DFT (r2SCAN) predicts that Mo1 O12 Sc6 (R-3) has a directionally averaged linear thermal expansion coefficient α_L at 100 K of 2.8 ppm/K, a directionally averaged linear thermal expansion coefficient α_L at 200 K of 6.1 ppm/K, a directionally averaged linear thermal expansion coefficient α_L at 300 K of 7.8 ppm/K, a directionally averaged linear thermal expansion coefficient α_L at 400 K of 8.6 ppm/K, a directionally averaged linear thermal expansion coefficient α_L at 500 K of 9.1 ppm/K and a directionally averaged linear thermal expansion coefficient α_L at 700 K of 9.5 ppm/K.
DFT (r2SCAN) gives Gd5 La3 O12 (I212121) (for T = 300 K) a phonon frequency at 50% of cumulative κ_lat (grain size 100 nm) of 57 1/cm and a phonon frequency at 90% of cumulative κ_lat (grain size 100 nm) of 129 1/cm.
DFT (r2SCAN) gives L10 NiCu a 298 K rms displacement ⟨u_c²⟩^(1/2) of nickel atoms of 0.071 angstrom, an rms displacement of Ni perpendicular to c at 298 K of 0.074 angstrom, a 298 K rms displacement ⟨u_c²⟩^(1/2) of copper atoms of 0.071 angstrom and an rms displacement of Cu perpendicular to c at 298 K of 0.071 angstrom.
DFT (r2SCAN) gives ScVCo2Sb2 (Pmn21) a square root of the per-axis mean-square displacement (MSD) of Sc at 0 K of 0.042 angstrom, a square root of the per-axis mean-square displacement (MSD) of V at 0 K of 0.040 angstrom, a square root of the per-axis mean-square displacement (MSD) of Co at 0 K of 0.038 angstrom and a square root of the per-axis mean-square displacement (MSD) of Sb at 0 K of 0.032 angstrom.